First-principles data

DFT-PBEsol gives the Ni-Pd-Zn compound Ni3Pd4Zn (P4/mmm) a magnetic moment of 0.34 μB/atom.
DFT (r2SCAN) predicts that the Ti-Co-Ir-In compound Ti5Co8Ir2In5 (I4/m) has a magnetic moment of 0.00 μB/atom.
r2SCAN+rVV10 predicts that Ag4WTe4 (P1) has a magnetic moment of 0.00 μB/atom.
DFT (r2SCAN) predicts that BaSnRuO5 (P-1) has a magnetic moment of 0.00 μB/atom.
r2SCAN+rVV10 gives Y3C9N15 (C2/m) a magnetic moment of 0.00 μB/atom.
r2SCAN+rVV10 gives Mg5CrAs4 (magnesium chromium arsenide) (P-3m1) (remark: the magnetic order is undecided) a magnetic moment of 0.40 μB/atom.
DFT (r2SCAN) gives the Sr-Hg-Pb compound SrHgPb (P63mc) a magnetic moment of 0.00 μB/atom.
DFT (r2SCAN) predicts that Nb3V2Ge (niobium vanadium germanide) (C2/c) has a magnetic moment of 0.00 μB/atom.